r2SCAN shifted to the HSE06 gap run on InAl2F9 (P321, #150) finished: direct optical absorption onset E_onset at 1 μm⁻¹ = 8.10 eV, computed E_onset − Eg = 0.24 eV, direct optical absorption onset E_onset at 10 μm⁻¹ = 8.57 eV, α_direct at λ = 589 nm = 0.00 per μm, ideal solar conversion efficiency of a 0.5 micron thick PV cell without phonon-assisted absorption = 0.0 %
r2SCAN+rVV10 shifted to the HSE06 gap run on C26H32N4O8Zn (P-1, #2) finished: direct optical absorption onset E_onset at 1 μm⁻¹ = 3.74 eV, computed E_onset − Eg = 0.39 eV, direct optical absorption onset E_onset at 10 μm⁻¹ = 4.54 eV, α_direct at λ = 589 nm = 0.00 per μm, ideal solar conversion efficiency of a 0.5 micron thick PV cell without phonon-assisted absorption = 0.6 %